Calculated properties

Calculations on the band of the symmetric N-C stretch of CH3 bonded to N (one mode per cell) at the reacting site after the step O-Hf(C5H5)(NMe2)2* → O-HfH(C5H5)(NMe2)* + MeN=CH2 (earlier: HfCp(NMe2)3 binds at O-H and loses NMe2 as HNMe2) on α-cristobalite SiO2(101) with 4.9 single silanols per nm² (1.6 nm² cell) with rev-vdW-DF2 (remark: not checked against measurements; the product may have lower forms) yield a per-cell infrared absorption intensity for light polarized normal to the surface of 13 km/mol.